Computed values

According to DFT (PBE), Ga2Al6PAs7 (Cm) has a density of 3.827 g/cm³, a mean distance to the nearest neighbour of 2.457 Å, a lattice constant a of 13.38 Å, a lattice constant b of 4.037 Å, a lattice constant c of 13.98 Å and a β of the conventional cell of 100.0 °.